DFT results

According to HSE06, Br_{O} in monoclinic hafnium dioxide (P2₁/c) (charge +2, spin 1/2, on the O site with 3 Hf at a mean 2.08 Å, about C1 symmetry, nucleus: Hf with 7 O at 2.04 to 2.30 Å, 2.12 Å from the atom with the most spin) (remark: this charge is never the stable one; the isotropic part lacks core polarization) has a ¹⁷⁷Hf principal hyperfine coupling constant (smallest in magnitude) of -14.4 MHz, a principal component of A(¹⁷⁷Hf) with the second-largest magnitude of -14.5 MHz and a principal component of A(¹⁷⁷Hf) with the largest absolute value of -16.3 MHz.